When gaseous SiH3N(CH3)2 is calculated with ωB97X-D3(BJ), the μ is 1.06 D. We ran PBEsol + Boltzmann transport with a constant mean free path on ZrSi2-type HfGe2 (geometry optimized at the r²SCAN level, axis convention c < a < b) (remark: not checked against measurements) and found that its transverse orbital magnetoresistance ratio averaged over three axes for field times mean free path of 100 T nm is 3.2 %, its transverse orbital magnetoresistance ratio averaged over three axes for field times mean free path of 1000 T nm is 79 %, its ordinary (orbital) longitudinal magnetoresistance averaged over three axes at a field–mean-free-path product of 100 T nm is 1.9 % and its ordinary (orbital) longitudinal magnetoresistance averaged over three axes at a field–mean-free-path product of 1000 T nm is 37 %. We ran r²SCAN on an O atom (bonded to 2 In and 1 Ga; 3.72 Å from the defect) at interstitial H (charge -1; as a hydroxyl; nearest metals Zn at 2.3 Å, Zn at 2.4 Å, In at 2.5 Å, Ga at 2.6 Å and Ga at 2.8 Å) in amorphous In-Ga-Zn oxide (In:Ga:Zn = 1:1:2) (remark: not checked against measurements; a learned potential made the glass; it may ionize in a larger cell; metals trap two of the electrons, and in HSE06 such forms are almost never as stable as charge +1; without the cell's charged background, about 0.2 eV higher per unit of positive charge; with the core hole its sign may differ) and found that its initial-state O 1s core-level binding energy shift relative to the O average in the defect-free film is 0.45 eV and its O 1s BE shift (initial state only, same atom, defective minus pristine) is -0.09 eV. When the gas-phase DEA reaction MgF(OH) + e⁻ → Mg(OH) + F⁻ is calculated with PBE0-D3(BJ)//ωB97X-D3(BJ) (remark: not checked against measurements), the reaction threshold energy from thermochemistry at 0 K is 2.56 eV. When the B(Si)–Sn(Si) center in quartz (SiO2) (space group P3221) (charge state -1) is calculated with r²SCAN (remark: such values missed their lab check), the O 1s XPS binding energy shift from the pristine host (initial-state approximation, one atom 4.2 Å away from the defect center) is -0.85 eV and the Si 2p XPS binding energy shift from the pristine host (initial-state approximation, one atom 4.6 Å away from the defect center) is -0.80 eV. When an Au(Si) center in β-Si3N4 is calculated with HSE06 (remark: spin-orbit coupling matters here, and is left out; less sure for a partly filled d or f shell; the host's gap may be too narrow), the triple acceptor level (2−/3−) above Ev is 3.35 eV and the triple acceptor level (2−/3−) below Ec is 2.41 eV. When NH3 adsorbed on Ir(111) is calculated with rev-vdW-DF2, the closest N(ads)–Ir(surf) contact is 2.15 Å and the d_max(N-H) within the adsorbate is 1.03 Å. When gaseous TiCl3(OSiH3) (name: trichloro(siloxo)titanium) is calculated with r2SCAN-D4//ωB97X-D3(BJ) (remark: not checked against measurements; the ion is at best metastable), the adiabatic ionization energy is 10.64 eV. When an O atom (bonded to 3 In and 1 Zn; 2.40 Å from the defect) at an O vacancy (charge +2; the missing O was bonded to 3 In; nearest metals In at 2.3 Å, In at 2.6 Å, In at 2.6 Å, Zn at 2.9 Å and In at 2.9 Å) in amorphous In-Ga-Zn oxide (In:Ga:Zn = 5:1:3) is calculated with HSE06 on r2SCAN geometries (remark: such values missed their lab check; a learned potential made the glass), the ¹⁷O quadrupole coupling C_Q (eQV_zz/h) is 2.03 MHz. When a Fe(W) center in 2H-WS2 (space group P63/mmc) is calculated with HSE06 (remark: this method missed its lab check), the highest stable charge state is 0.00 e. We ran r2SCAN-D4/SMD//B3LYP-D4 on In-N bond breaking by H3PO4(aq) in InN modeled as an In(OH)2(H2O)-NHIn(OH)2(H2O) cluster (3 extra explicit H2O, [etchant] = 1 M, incoming ligand coordinates to the metal first) (remark: this method missed its lab check; the change with temperature is unreliable; the metal has fewer neighbors than in many solids, so may react far more easily than its film; the metal may hold too few waters; ωB97M-V's barriers on metals are below measured ones; forms with a further bridge, which can be much lower, were left out) and found that its log10 of the Eyring rate constant per bond (s⁻¹) at 80 °C and 1 M etchant is 1.6 and its log10 of the Eyring rate constant per bond (s⁻¹) at 160 °C and 1 M etchant is 3.6. We ran optB88-vdW//rev-vdW-DF2 on the reaction Ti(HN(CH3)2)Cp(NH)* → TiCp(NH)* + HN(CH3)2* on N/Ti-terminated TiN(100) (remark: this method puts whole depositions too far uphill) and found that its ΔEr (each adsorbed species calculated separately) is -0.14 eV. When the gas-phase reaction WOF4(OH2) → WOF4 + H2O is calculated with a collision-limit estimate on CCSD(T)//PBE0-D3(BJ) (remark: not checked against measurements), the common logarithm of an upper bound on the high-pressure-limit rate constant in s⁻¹ at 200 °C is 8.4, the common logarithm of an upper bound on the high-pressure-limit rate constant in s⁻¹ at 300 °C is 9.8 and the common logarithm of an upper bound on the high-pressure-limit rate constant in s⁻¹ at 400 °C is 10.7. When C6H6 bound to the Si-terminated (210) face of TiSi (unit cell with b < c < a) is calculated with detailed balance with unit sticking on rev-vdW-DF2 (remark: this method missed its lab check on binding energies), the log10 k_des (s⁻¹) at 200 °C is 9.1, the log10 k_des (s⁻¹) at 300 °C is 10.1 and the log10 k_des (s⁻¹) at 400 °C is 10.8. When the reaction Y* + F* + C2H6(g) → Y(C2H5)* + HF(g) at a top Y atom (originally bonded to 8 F) on YF3 surface with (010) orientation (1.66 nm² surface cell) is calculated with r2SCAN+rVV10 (remark: not checked against measurements), the reaction energy of the ligand's uptake is 2.90 eV. We ran r²SCAN on an O atom (neighbours Zn at 1.91 Å (which has 3 O), In at 2.24 Å (6 O), In at 2.26 Å (5 O), In at 2.43 Å (4 O); 2.39 Å from the defect) at an O vacancy (charge +1; the missing O was bonded to 1 In and 2 Zn; nearest metals Zn at 1.8 Å, In at 2.0 Å, Zn at 2.3 Å, Zn at 3.4 Å and Zn at 3.5 Å) in amorphous In-Zn oxide (In:Zn = 1:1) (remark: a learned potential made the glass; this form is never the stable one in HSE06) and found that its s-like net spin within the atom's PAW radius is 0.006 electrons and its p-electron spin moment of the atom within its PAW sphere is 0.058 electrons.